Calculated properties

Within r2SCAN+D4, the (100) surface of In$_{5}$P$_{2}$As$_{3}$ [I$\bar{4}$m2] (slab thickness = 8.5 Å) is found to have an E$_{vac}$ − E$_{VBM}$ of 5.21 eV.
A sheet of Sb$_{2}$STe$_{2}$ [R$\bar{3}$m] (2 layers thick) was studied in r2SCAN+rVV10, where its E$_{vac}$ − E$_{VBM}$ equals 4.97 eV.
Within optB88-vdW, a sheet of ZrPt2S2Se4 [Cm] (4 layers) (remark: doubtful) is found to have an E$_{vac}$ − E$_{VBM}$ of 5.75 eV.
Within HISS+SOC, the (010) surface of BaScCuTe$_{3}$ [P2$_{1}$/m] (slab thickness = 8.5 Å) is found to have an E$_{vac}$ − E$_{VBM}$ of 5.24 eV.
Within HSE06, the (010) surface of SrLaO$_{4}$ [Cm] (slab thickness = 8.1 Å) is found to have an E$_{vac}$ − E$_{VBM}$ of 5.01 eV.
Within PBEsol, the (010) surface of In2Ga2P3As [Cm] (6.0 Å film) is found to have an E$_{vac}$ − E$_{VBM}$ of 5.48 eV.
Within HSE06, the (11$\bar{2}$0) surface of KHoS$_{2}$ [R$\bar{3}$m] (slab thickness = 8.0 Å) (remark: not the ground state) is found to have an E$_{vac}$ − E$_{VBM}$ of 5.19 eV.
The (110) surface of InGaSb$_{2}$ [Pmc2$_{1}$] (slab thickness = 11.6 Å) was studied in HISS, where its E$_{vac}$ − E$_{VBM}$ equals 5.07 eV.
The (11-20) surface of BaZn2Sb2 [P-3m1] (4.5 Å film) was studied in HSE06, where its E$_{vac}$ − E$_{VBM}$ equals 4.13 eV.
The (10-10) surface of Ga6P5As [P31m] (5.8 Å film) was studied in r2SCAN, where its E$_{vac}$ − E$_{VBM}$ equals 5.81 eV.
Within MGGAC, the (11-20) surface of Rb2O [R-3m] (6.3 Å film) (remark: doubtful: the cells may differ in a second way, such as a distortion that only some of them made, so their differences needn't come from the stated change) is found to have an E$_{vac}$ − E$_{VBM}$ of 1.83 eV.
Within HSE12, the (0001) surface of AlP3 [R-3m] (9.1 Å film) is found to have an E$_{vac}$ − E$_{VBM}$ of 6.23 eV.
The (010) surface of Pb$_{4}$SnS$_{4}$Se [Imm2] (slab thickness = 5.9 Å) was studied in PBEsol, where its E$_{vac}$ − E$_{VBM}$ equals 4.25 eV.
Within LDA, a sheet of TlAu$_{3}$O$_{6}$ [C2/m] (1L nanosheet) is found to have an E$_{vac}$ − E$_{VBM}$ of 6.73 eV.
The (11$\bar{2}$0) surface of Rb$_{2}$NaMnH$_{6}$ [P$\bar{3}$m1] (slab thickness = 5.9 Å) was studied in HSE06, where its E$_{vac}$ − E$_{VBM}$ equals 3.15 eV.
Within r2SCAN, the (100) surface of FrK$_{2}$NbO$_{4}$ [I$\bar{4}$2m] (slab thickness = 16.2 Å) is found to have an E$_{vac}$ − E$_{VBM}$ of 5.60 eV.